r2SCAN meta-GGA gives tetragonal HfCo2Si2 [I4/mmm, tetragonal] a crystallographic density Dx of 8.96 g/cc, a ΔE vs. competing phases of -11 meV/atom, a cohesive energy of the solid of 5.72 eV atom⁻¹ and a D(EF) of 0.40 per eV per atom.
r²SCAN+U gives orthorhombic nickel selenate [Cmcm, orthorhombic] a crystallographic density Dx of 4.77 g/cc and a ΔE vs. competing phases of -79 meV/atom. When it is measured, the density is 4.808 g/cm³ (NiSO4 type, 298 K, X-ray density, X-ray powder diffraction).
r2SCAN meta-GGA predicts that orthorhombic dicobalt arsenide [Amm2, orthorhombic] has a crystallographic density Dx of 8.81 g/cc, a ΔE vs. competing phases of 136 meV/atom, a cohesive energy of the solid of 4.11 eV atom⁻¹ and a D(EF) of 0.60 per eV per atom. In the lab, Co2As (phase not stated) shows a density of 8.28 g/cm³.
r2SCAN meta-GGA predicts that hexagonal chromium gallium carbide [P6_3/mmc, hexagonal] has a crystallographic density Dx of 6.50 g/cc, a ΔE vs. competing phases of -36 meV/atom, a cohesive energy of the solid of 4.46 eV atom⁻¹ and a D(EF) of 0.37 per eV per atom. In the lab, it shows a density of 6.81 g/cm³ (theoretical density from lattice parameters).
r2SCAN meta-GGA gives rhombohedral ZrNbC2 [R-3m, rhombohedral] a crystallographic density Dx of 7.15 g/cc, a ΔE vs. competing phases of -4 meV/atom, a cohesive energy of the solid of 7.67 eV atom⁻¹ and a D(EF) of 0.31 per eV per atom.
r2SCAN meta-GGA predicts that rhombohedral Sc4HfN4 [R-3m, rhombohedral] has a crystallographic density Dx of 5.91 g/cc, a ΔE vs. competing phases of 47 meV/atom, a cohesive energy of the solid of 6.53 eV atom⁻¹ and a D(EF) of 0.36 per eV per atom.
r2SCAN meta-GGA predicts that KZnP [P63/mmc] has a crystallographic density Dx of 3.10 g/cc, a ΔE vs. competing phases of -105 meV/atom and a cohesive energy of the solid of 2.50 eV atom⁻¹.
r2SCAN meta-GGA gives hexagonal HfMn6Sn6 [P6/mmm, hexagonal] a crystallographic density Dx of 8.34 g/cc, a ΔE vs. competing phases of 13 meV/atom, a cohesive energy of the solid of 3.58 eV atom⁻¹ and a D(EF) of 0.77 per eV per atom.
r2SCAN meta-GGA gives Rh3Ga [I4/mmm] a crystallographic density Dx of 11.43 g/cc, a ΔE vs. competing phases of 14 meV/atom, a cohesive energy of the solid of 5.14 eV atom⁻¹ and a D(EF) of 0.58 per eV per atom.
r2SCAN meta-GGA gives orthorhombic titanium monoselenide [Pnma, orthorhombic] a crystallographic density Dx of 5.98 g/cc, a ΔE vs. competing phases of 13 meV/atom, a cohesive energy of the solid of 4.87 eV atom⁻¹ and a D(EF) of 0.24 per eV per atom.
r2SCAN meta-GGA gives orthorhombic HfCrSi [Pnma, orthorhombic] a crystallographic density Dx of 9.04 g/cc, a ΔE vs. competing phases of -27 meV/atom, a cohesive energy of the solid of 5.44 eV atom⁻¹ and a D(EF) of 0.53 per eV per atom.
r²SCAN+rVV10 predicts that kagome Fe3Sn2 has a crystallographic density Dx of 8.34 g/cc, a ΔE vs. competing phases of 42 meV/atom, a cohesive energy of the solid of 4.30 eV atom⁻¹ and a D(EF) of 0.57 per eV per atom.